| Formula | Symmetry | Case | Method | Result |
|---|---|---|---|---|
| wurtzite AlN | P63mc | Ti on Al's site next to Zn on Al's site, charge +1, spin 1/2, about Cs symmetry | PBEsol on HSE06 geometries | total aluminum spin population 0.02 electrons; total nitrogen spin population 0.91 electrons; total titanium spin population 0.00 electrons; total zinc spin population 0.06 electrons |
| alpha-Al2O3 | R-3c | C on Al's site next to Mg on Al's site, charge -1, spin 1/2, about C1 symmetry | HSE | total aluminum spin population 0.04 electrons; total carbon spin population 0.71 electrons; total magnesium spin population 0.00 electrons; total oxygen spin population 0.24 electrons |